We ran PET-OMat-S (machine-learned potential) on PtCuNi [F-43m, no. 216] and found that its Hill shear modulus is 3.74 GPa, its Hill-averaged Young's modulus is 11.13 GPa, its single-crystal elastic constant C11 is 156.3 GPa, its single-crystal elastic constant C12 is 145.4 GPa, its single-crystal elastic constant C44 is 2.90 GPa and its ν_VRH is 0.488. We ran TPSS on Ti2NbGe6 [C222, no. 21] and found that its theoretical band gap is 0.00 eV.